Simulation summary

[GGA-PBE] rock-salt HfN in Fm-3m, (001) surface, 9.1 Å film: surface formation energy = 1.53 J/m2
[PET-OMat-S (machine-learned potential)] Ni₂Al₅ in R3̄m: Hill-averaged shear modulus G_H = 45.90 GPa, modulus of elasticity (Hill average) = 120.8 GPa, elastic modulus C11 = 154.0 GPa, elastic modulus C12 = 90.46 GPa, elastic modulus C13 = 64.32 GPa, elastic modulus C33 = 250.7 GPa
[GGA-PBEsol] β-W, (111) face, 8.4 Å thick film: calculated E_gap = 0.00 eV [expt.: bulk W (β, Pm-3n): band gap 0 eV (a metal, no gap)]
[GGA-PBE] InN in F-43m, S substituting for N, 1 in 16: lattice parameter a = 5.111 angstrom, average distance from the impurity site to the 4 nearest atoms = 2.536 angstrom, ΔV_atom/V_atom = 3.581 %